Calculated properties

diamond-cubic Ge in Fd-3m, C on Ge's site next to interstitial H, net spin 1 μB at charge 0 and 0 μB at charge -1, in a metastable form at charge 0 | r2SCAN + one-dimensional multiphonon theory with HSE06 coupling (remark: it has rearranged away from the named sites; one charge would lose its carrier to a band; the carrier changes its orbital on the way; depends on the cell's size; from an extrapolated curve; near or past the s-wave limit, so it only shows fast capture; such values missed their lab check badly, and real capture can be far faster) | direct multiphonon capture cross-section at 300 K (hole capture at charge -1) 1e-14 cm²
a shorted capacitor of polar (Pca21) Hf0.5Zr0.5O2 (001) between W(001) electrodes, 8 cation planes thick, ordered alloy, bcc W strained to fit the film, abrupt single-domain model, polarization counted from cubic fluorite, planes counted from the interface that the polarization points away from | r2SCAN+rVV10 (remark: not checked against measurements; the electrode is strained by up to 5.2%) | mean cation Bader charge in cation plane 7 2.66 e | mean cation Bader charge in cation plane 8 2.25 e
hexagonal 2H-MoSe$_{2}$ (P63/mmc) with Mo sites 4.17% occupied by Ta (6.7×10²⁰ dopants/cm³), bulk layered compound, periodic impurities in the neutral charge state, lattice vectors from r2SCAN+rVV10 before doping, SOC off | r2SCAN on r2SCAN+rVV10 geometries (remark: not checked against measurements; the sampled k-points may miss some valleys) | Fermi level below the valence band edge 0.242 eV | Fermi level below the conduction band edge 1.213 eV
gas-phase reaction Mo(NtBu)2(NMe2)2 → Mo(NtBu)2(NMe2) + NMe2 | PBE0-D3(BJ) | Mo-N distance to the leaving ligand in the reactant 1.960 Å | total Wiberg-Mayer bond order to the leaving ligand 0.86 | relaxed force constant of the bond that breaks 337 N/m | Bader charge on the leaving ligand in the reactant -0.46 e | electronic dissociation energy to unrelaxed fragments 332 kJ/mol
V_O defect in the interface region of a-HfO$_{2}$ on a-In$_{3}$GaZn$_{2}$O$_{8}$, site in the amorphous In$_{3}$GaZn$_{2}$O$_{8}$ film, 6.6 Å off interface 2, bonds to 1 gallium, 1 indium and 1 zinc | TASK (remark: one site in one model; the glass itself may hold the carrier; the defect moves or rebonds away from this site; a nearby site is lower; a lower state of another sort isn't counted; not converged with the cell's size; a lower structure may be missing; the same calculation in HSE06 missed its lab check) | transition level above valence band of amorphous In3GaZn2O8 (+2/0) 0.86 eV
Σ33 (714)[11-2] symmetric tilt grain boundary in bcc Ta | LAK + Landauer transport (remark: the same calculation in r2SCAN missed its lab check) | specific resistance 1.16 fΩ m² | mean electron reflection probability 65.6 % | Landauer conductance per area 0.5674 ×10¹⁵ S/m²
α-GaN, migration of the Al$_{Ga}$–V$_{Ga}$ pair, path: the lowest for long-range travel within one plane, charge -3 | r²SCAN (remark: a rival form or path lies close; not checked against measurements) | migration volume (positive if pressure raises the barrier) -3.3 Å³ | slope of the migration barrier with tensile biaxial strain in the (001) plane 77 meV/% | slope of the migration barrier with tensile strain under uniaxial stress along [100] (minimum over orientations) -25 meV/% | slope of the migration barrier with tensile strain under uniaxial stress along [100] (maximum over orientations) 128 meV/%
isolated neutral Pb–Bi diatomic system, lowest electronic state found, relative to the separated-atom limit | scalar-relativistic MP2 (remark: not checked against measurements; lacks spin-orbit coupling, which matters here) | interaction energy (2 Å apart) 4.259 eV | interaction energy (2.2 Å apart) 0.285 eV | interaction energy (2.4 Å apart) -1.381 eV | interaction energy (2.6 Å apart) -1.804 eV
amorphous SiO$_{2}$ surface with an OH density of 4.1 nm⁻², etch step (*O)3Si(OH) + HCl(g) + H2O(g) → (*O)3SiCl + H2O(g) + H2O(g) (HCl replacing OH, with H2O as the proton's relay), initial Si site coordination: 4 O at 1.59/1.61/1.64/1.65 Å, A$_{cell}$ = 1.45 nm² | r2SCAN+rVV10 (remark: this method missed its lab check on barriers; a higher saddle may lie on the way; one patch of a glass that a learned potential made; one site of one small amorphous model; the saddle covers only a later part of the step; the surface is metastable, as it has a lower form) | activation barrier (from the adsorbed state) 1.11 eV | transition-state energy (relative to the separated reactants) -0.09 eV | overall barrier (largest rise from any state to a later one, desorption included) 1.70 eV
individual Mn atom on the (111) surface of Ag | r2SCAN+rVV10 | distance to the nearest Ag atom (at the easiest hop's saddle) 2.60 Å | height above the clean surface's outermost atom (at the easiest hop's saddle) 2.02 Å | Bader charge (at the easiest hop's saddle) 0.55 e | magnitude of its Hirshfeld spin moment (at the easiest hop's saddle) 5.04 μB
fluorine-terminated silicon (100) in the 2×1 reconstruction (one F at each end of every dimer), one impact of a neutral 15 eV Ar atom, incident along the normal, aimed at a point 0.1 Å from the highest Si atom, on a line that passes 0.59 Å from F 1.5 Å above the top and 0.10 Å from Si at the top, slab at 0 K, depths below the host's highest atom, negative above it | r2SCAN molecular dynamics (remark: one trajectory, not a mean) | kinetic energy of the projectile (at 59.1 fs) 1.49 eV | kinetic energy of the projectile (at 99.9 fs) 0.22 eV | kinetic energy of the projectile (at 142.4 fs) 0.41 eV | kinetic energy of the projectile (at 184.4 fs) 0.57 eV | kinetic energy of the projectile (at 253.4 fs) 0.76 eV | kinetic energy of the projectile (at 286.4 fs) 0.75 eV
SiI2CH2CHCH2 adsorbed on Si-terminated CoSi2(111) | optB88-vdW//rev-vdW-DF2 (remark: the same calculation in rev-vdW-DF2 missed its lab check) | formation energy (against CH4(g), SiH4(g), HI(g) and H2(g)) -0.15 eV
gas-phase reaction TiCl4(NCMe) → TiCl4 + MeCN, NCMe: acetonitrile | ωB97M-V//PBE0-D3(BJ) (remark: not checked against measurements) | bond dissociation enthalpy at 298 K 32.5 kJ/mol | Gibbs energy of reaction at 298 K and 1 bar -8 kJ/mol | Gibbs energy of reaction at 500 K and 1 bar -38 kJ/mol | Gibbs energy of reaction at 700 K and 1 bar -68 kJ/mol
amorphous InGaZnO4 (cooled at 270 K/ps), O atom (neighbours Ga at 1.77 Å (which has 4 O), Ga at 1.86 Å (4 O), In at 2.10 Å (5 O); 3.3 Å from the defect) at an O vacancy (charge +2; the missing O was bonded to 1 In and 2 Ga; nearest metals Ga at 2.1 Å, In at 2.2 Å, Ga at 2.4 Å, Zn at 3.0 Å and Ga at 3.0 Å), 1 eV broadening, energy scale calibrated to ZnO's measured peak | LAK with a full core hole on r2SCAN geometries (remark: such values missed their lab check; a learned potential made the glass; includes a lasting rearrangement of the glass) | onset of the O K-edge absorption (where the cross-section reaches 0.25 Mb) 532.66 eV | centroid of the O K-edge absorption (over 528 to 548 eV) 538.80 eV | peak energy of the O K-edge absorption (1st of 3 peaks) 534.9 eV | peak energy of the O K-edge absorption (2nd of 3 peaks) 537.5 eV | peak energy of the O K-edge absorption (3rd of 3 peaks) 546.9 eV
polar orthorhombic HfO$_{2}$ whose cation sites are 3.12% Y and 3.12% Gd, with 1.56% of the O sites vacant to compensate, zero stress, one Hf$_{30}$YGdO$_{63}$ SQS supercell, coherent switching path through the t-phase | PBEsol (remark: not checked against measurements; the tetragonal structure is distorted) | switching barrier 64.1 meV per formula unit | energy of the reversed state relative to the start, with the dopants left in place 18.7 meV per formula unit | spontaneous polarization (half the charge switched along c) 49.5 μC/cm²
MoSi2 in I4/mmm, free-standing 1.13 nm thick (110) film, 5 atomic layers, with 5.6 H atoms/nm² adsorbed in an ordered layer on the top face, 300 K, current along [1-1-1] | RPBE on rescaled r2SCAN geometries (remark: not checked against measurements) | ballistic conductance per width 4.55 G₀/nm | ballistic conductance per cross-sectional area 0.309 ×10¹⁵ S/m² | ratio to the bulk's ballistic conductance per area 2.13 | ratio to the bulk's conductivity (at the same constant relaxation time) 1.40 | ratio to the clean film's ballistic conductance (along the same crystal direction) 0.949
SiI$_{3}$CH$_{2}$CHCH$_{2}$* → CH$_{2}$CHCH$_{2}$* + SiI$_{3}$* on Si-terminated PtSi(011) (b < a < c) | r2SCAN+rVV10//rev-vdW-DF2 (remark: the same calculation in rev-vdW-DF2 missed its lab check; a much lower path may exist; only an estimate, as no saddle converged) | activation barrier from the adsorbed reactant 1.63 eV | energy of the transition state relative to the gas-phase reactant -0.76 eV
the gas-phase dissociative ionization e⁻ + ZnCl(NiPr2) → ZnCl⁺ + NiPr2 + 2 e⁻ | B2GP-PLYP-D3(BJ)//ωB97X-D3(BJ) (remark: not checked against measurements) | thermochemical threshold energy at 0 K 11.99 eV
the aqueous half-reaction [SnCl4(OH)2]²⁻ + 2 H⁺ + 2 e⁻ ⇌ [SnCl4]²⁻ + 2 H2O | ωB97M-V/SMD//B3LYP-D4 with 12 explicit outer waters (remark: the method's mean absolute error on like measurements is 0.19 V; a species may have a lower form) | standard reduction potential vs SHE 0.25 V
aqueous [ZrCl(OH)3(H2O)2], distorted octahedral, singlet | ωB97M-V/SMD//B3LYP-D4 with no outer waters | HOMO energy -10.318 eV | LUMO energy (may be a diffuse state) 0.523 eV | continuum solvation energy -172.1 kJ/mol | dipole moment 14.02 D
decomposition of adsorbed RhCl(PF3)2 to adsorbed RhCl(PF3) and adsorbed PF3 on Rh(111) with 5.1 preadsorbed H atoms per nm², supercell area of 1.57 nm² | RPBE//rev-vdW-DF2 (remark: it may split as it lands) | activation barrier from the adsorbed reactant 0.26 eV
amorphous InZnO_x (In/Zn = 1/2), In atom (bonded to 6 O; 3.58 Å from the defect) at an O vacancy (charge 0; the missing O was bonded to 2 In and 2 Zn; nearest metals In at 1.5 Å, Zn at 1.9 Å, In at 2.6 Å, Zn at 3.0 Å and Zn at 3.0 Å) | r²SCAN (remark: such values missed their lab check, which had only other elements; a learned potential made the glass) | quadrupole coupling C_Q of ¹¹⁵In 122 MHz | field-gradient asymmetry η 0.81
Pca2₁ Hf$_{0.5}$Zr$_{0.5}$O$_{2}$ with Al on 12.5% and Ta on 12.5% of the cation sites, zero stress, one Hf$_{12}$Zr$_{12}$Al$_{4}$Ta$_{4}$O$_{64}$ SQS supercell, coherent switching, oxygen moving across the cation planes, Pbcm pathway | PBEsol (remark: not checked against measurements) | switching barrier 142.7 meV per formula unit | energy of the reversed state relative to the start, with the dopants left in place 2.8 meV per formula unit | spontaneous polarization (half the charge switched along c) 80.6 μC/cm²
loss of one H atom from adsorbed SiHOH to the W(110) surface, leaving SiOH* and H* | rev-vdW-DF2 (remark: not checked against measurements) | reaction energy (each species adsorbed separately) -0.41 eV